(001) Hf2GaSb3 surface (space group P-4m2)
functional: r2SCAN+rVV10
electron work function: 4.86 eV

Ba3OTe (space group Pnma)
functional: r2SCAN+rVV10
theoretical density: 5.53 g/cm3
formation energy with respect to competing phases: 185 meV/atom
crystal binding energy relative to isolated atoms: 4.24 eV per atom

CaAuPb (space group F-43m)
functional: r²SCAN
mean atomic volume: 27.5 Å^3/atom

hydrogen at 150 °C in copper with 2 ppm added calcium
functional: PBE with harmonic transition-state theory and trapping
log₁₀ of the effective diffusivity D_eff in m²/s: -10.59
base-10 logarithm of the permeability coefficient in mol/(m s Pa^½): -16.38